| Compound | Space group | System | Method | Remark | Result | experiment |
|---|---|---|---|---|---|---|
| wurtzite ZnSe | - | (11-20) slab, 8.0 Å slab | WC | - | electron affinity 3.66 eV | ZnSe (F-43m): electron affinity 3.9 eV |
| YIn3 | - | slab model of the (111) surface, thickness ~10 Å, Tl replacing the outermost In atoms | PBE | - | work function 3.82 eV | - |
| orthorhombic PtSi | - | (010) slab, 3.6 Å slab | PBE | - | mean distance to the nearest neighbour 2.442 Å; distance between the film's outermost nuclei 2.624 Å; shortest distance between two atoms 2.442 Å | - |
| CuCr2Se4 | I41/amd | Ag substituting for Cu, 1 in 4 | AM05 | doubtful: it includes the strain energy of another functional's geometry | substitution energy 0.45 eV | - |
| HfNi2Si2 | I4/mmm | neutral Hf-on-Ni antisite, 25-atom cell | r2SCAN | - | density of states within about 0.4 eV of the Fermi level 0.415 states/eV per atom | - |
| CdHg5S5Se | P3m1 | - | PBEsol | - | elastic constant C33 91.22 GPa; elastic constant C44 13.07 GPa; Poisson's ratio (Hill average) 0.378 | - |
| PdSeS | P21/c, No. 14 | antimony at the sulfur position, substituted fraction x = 1/8 | PET-OMAD-S (machine-learned potential) | doubtful: it includes the strain energy of another functional's geometry | substitution energy 0.14 eV | - |
| ordered Ba0.5Sr0.5F2 | R-3m, No. 166 | (11-20) slab, 4.3 Å slab | HSE06@PBE | - | theoretical smallest direct gap 7.735 eV | - |
| LiFeAs | P4/nmm | - | PBEsol | - | density of states within about 0.4 eV of the Fermi level 0.619 states/eV per atom; spin polarisation near the Fermi level -27.45 %; largest spin moment on one atom 0.381 μB | - |
| Fe | Fd-3m | (001) surface, 6.1 Å film | PBE | - | magnetic moment 2.61 μB/atom | - |
| NiFe | Fmmm, No. 69 | neutral antisite nickel on the iron sublattice (next to 6 Fe and 6 Ni), 32-atom simulation cell, Ni-rich chemical potentials | PBEsol | - | formation energy -0.23 eV | - |
| MoAg | P21/m, No. 11 | (010) slab, 6.1 Å slab | EAM (force field) | doubtful | surface energy 1.54 J/m2 | - |
| TiSnSe4 | - | sheet | PBEsol | - | work function 5.77 eV | - |
| RuWO5 | Amm2, No. 38 | (010) slab, 7.8 Å slab | PBEsol | - | theoretical band gap 0.00 eV | - |
| scheelite-type AgReO4 | - | - | HSE06@PBE | - | theoretical band gap 3.59 eV | - |
| Hg2AsI | R3m, No. 160 | - | AM05 | doubtful: it includes the strain energy of another functional's geometry | formation energy -0.10 eV/atom | - |
| LuZrAu4 | C2/m, No. 12 | - | r2SCAN | - | density of states at the Fermi level 0.216 states/eV per atom | - |
| YNbO4 | Imm2, No. 44 | - | HSE06@PBE | - | theoretical band gap 5.83 eV | YNbO4 (C2/c): band gap 4.1 eV |
| ordered GaSe0.5S0.5 | P3m1, No. 156 | two-dimensional structure, thickness 1 layer | PBEsol+D3(BJ) | doubtful | ionization potential 5.74 eV | - |
| AlSb | I-4m2, No. 119 | (100) slab, 10.9 Å slab | LDA | - | density of states within about 0.2 eV of the Fermi level 0.428 states/eV per atom | - |
| GaAl2As2Sb | P3m1, No. 156 | (11-20) slab, 4.1 Å slab | PBEsol | - | ionization potential 5.35 eV | - |
| Ta3Ga2 | P4/mbm, No. 127 | aluminum at the gallium position, substituted fraction x = 1/12 | optB88-vdW | doubtful: it includes the strain energy of another functional's geometry | substitution energy 0.04 eV | - |
| MgSnI6 | - | sheet | PBE+D3 | - | electron affinity 5.38 eV | - |
| Cs2SnBr2I4 | Imm2, No. 44 | (110) slab, 13.2 Å slab | HSE06@PBE | - | ionization potential 6.29 eV | - |